DFT results

crystal	system	theory	remark	quadrupole coupling C_Q of ⁷¹Ga [MHz]
low-density non-crystalline InGaZnO4 (mass density 5.53 g/cm³)	Ga atom (bonded to 4 O; 3.26 Å from the defect) at an O vacancy (charge +2; the missing O was bonded to 1 In and 3 Zn; nearest metals Zn at 2.1 Å, In at 2.2 Å, Zn at 2.7 Å, Zn at 2.8 Å and Ga at 3.3 Å)	HSE06 on r2SCAN geometries	such values missed their lab check; a learned potential made the glass	-8.1